First-principles data

| compound | case | theory | remark | C_Q (e²qQ/h) of ⁷¹Ga [MHz] |
|---|---|---|---|---|
| amorphous In-Ga-O with In:Ga = 1:5 | Ga atom (bonded to 4 O; 2.06 Å from the defect) at an O vacancy holding one H (charge +1; as H on metal; the missing O was bonded to 1 In and 2 Ga; nearest metals Ga at 1.9 Å, Ga at 2.1 Å, In at 2.2 Å, Ga at 3.6 Å and Ga at 3.6 Å) | LAK on r2SCAN geometries | such values missed their lab check; a learned potential made the glass; the sign means little, as η is near 1 | -23.3 |
| amorphous Ga-Zn oxide (Ga:Zn = 2:1) | Ga atom (bonded to 5 O; 2.45 Å from the defect) at interstitial H (charge +1; as a hydroxyl; nearest metals Zn at 2.4 Å, Ga at 2.4 Å, Ga at 2.6 Å, Zn at 2.6 Å and Ga at 2.8 Å) | LAK on r2SCAN geometries | such values missed their lab check; a learned potential made the glass; includes a lasting rearrangement of the glass | 5.7 |